{"formula": "Cd4Te3Se", "sg": "P-43m, cubic", "xc": "PET-OMat-S (machine-learned potential)", "lattice thermal conductivity (κ_xx + κ_yy + κ_zz)/3 at 300 K [W/m·K]": 4.106, "direction-averaged lattice contribution to the thermal conductivity at 300 K with every element isotopically pure [W/m·K]": 4.148}